Calculated properties

C2GaMgV4 (No. 187), Va_{C}^{0}, 32-atom cell, from the pure elements; r2SCAN+SOC; formation enthalpy 3.1 eV
Ga6N5Sb (No. 6), V_{Ga}^{0} (site 4 of 6), 24-atom cell, from the pure elements; HSE06 (remark: doubtful: it includes the strain energy of another functional's geometry); formation enthalpy 4.5 eV
AgPdS4 (No. 13), V_{Pd}^{0}, 24-atom cell, from the pure elements; HSE06 (remark: doubtful: it includes the strain energy of another functional's geometry); formation enthalpy 2.4 eV
CaNi2Pd (No. 166), V_{Pd}^{0} (6-fold site), 36-atom cell, from the pure elements; PBEsol; formation enthalpy 2.3 eV
NiO6PtSr3 (No. 167), V_{Sr}^{0}, 44-atom cell, from the pure elements; r2SCAN+rVV10 (remark: doubtful: it includes the strain energy of another functional's geometry); formation enthalpy 7.7 eV
Pt2CuAl6 (Immm), neutral Al-on-Pt antisite, 36-atom cell, from the pure elements; LDA (remark: doubtful: it includes the strain energy of another functional's geometry); formation enthalpy 2.7 eV
K4CdBi2 (R-3m), neutral Cd vacancy, 28-atom cell, from the pure elements; r2SCAN+D4; formation enthalpy 1.1 eV
HgMg2Te4Zn (No. 156), V_{Zn}^{0}, 32-atom cell, from the pure elements; r2SCAN; formation enthalpy 2.8 eV
HfSnS2 (R-3m), neutral Hf vacancy, 36-atom cell, from the pure elements; SG4 (remark: doubtful: it includes the strain energy of another functional's geometry); formation enthalpy 3.9 eV
GeIn4Se8Sn (No. 160), V_{In}^{0} (4-fold site), 28-atom cell, from the pure elements; r2SCAN; formation enthalpy 0.3 eV
trigonal BaSi2 (P-3m1), neutral C interstitial, 27-atom cell, Si-rich; PBEsol; formation enthalpy 2.2 eV
TaMn3 (P3m1), neutral Ta-on-Mn antisite (site 3 of 5), 36-atom cell, Ta-rich; r2SCAN (remark: not the ground state; doubtful: the cells may be in different spin or electronic states, so their differences needn't come from the stated change); formation enthalpy 0.1 eV